Computed values

LDA gives Ca2CoNiIn4 (Amm2) (on the lattice of Ca2NiAuIn4) a net magnetization of 0.1 μB/atom.
optPBE-vdW predicts that PtSnS2Te2 (P3m1) has a lowest zone-center optical phonon frequency (negative if imaginary) of 22.32 cm-1.